DFT results

CeIrAl₄Ga₂ (P4/mmm), under +6.75% shear between [110] and [001] by vdW-DF2 -> electronic DOS in a window of about ±0.2 eV centered on the Fermi energy 1.278 states/eV per atom, E_strained − E_unstrained 13.22 meV atom⁻¹, shear stress σs 3.131 GPa
Ca₂CrO₄ (I4/mmm) by TASK -> electronic DOS in a window of about ±0.2 eV centered on the Fermi energy 0.346 states/eV per atom, near-EF spin polarization 100 %, largest on-site spin moment 2.121 μB
MnNi₆In (P4/mmm) by MS1 -> electronic DOS in a window of about ±0.2 eV centered on the Fermi energy 0.442 states/eV per atom, near-EF spin polarization -10.82 %, largest on-site spin moment 3.587 μB
Mo₃As (Pm-3n), using the Cr₃As cell parameters by rSCAN -> electronic DOS in a window of about ±0.2 eV centered on the Fermi energy 0.430 states/eV per atom
PtNi₄ (I4/m) by PBEsol+SOC -> electronic DOS in a window of about ±0.2 eV centered on the Fermi energy 1.548 states/eV per atom, largest on-site spin moment 0.612 μB, magnitude of the largest atomic orbital magnetic moment 0.102 μB
Ni3Pb4 (R-3m) by optB88-vdW -> electronic DOS in a window of about ±0.2 eV centered on the Fermi energy 0.540 states/eV per atom
Nb₅Te₄ (I4/m), -1% biaxial strain parallel to (001) by r2SCAN meta-GGA -> electronic DOS in a window of about ±0.2 eV centered on the Fermi energy 0.596 states/eV per atom, E_strained − E_unstrained 2.286 meV atom⁻¹, half-trace of the in-plane stress tensor (compression negative) -1.463 GPa
Zr₃Ti₃Sn₂Ge (P-62m) by optB88-vdW -> electronic DOS in a window of about ±0.2 eV centered on the Fermi energy 0.575 states/eV per atom